First-principles data

crystal	symmetry	theory	result
K4RhIr3Se8	R-3m	DFT-r2SCAN	n(Se 4p) per atom summed over filled states 4.6; centroid of the occupied Se 4p PDOS (E_VBM = 0) -3.35 eV
Ba3Y2ReO9	P-3m1	DFT-r2SCAN	n(O 2p) per atom summed over filled states 5.0; oxygen 2p band centre (filled states only, Fermi level at zero) -3.87 eV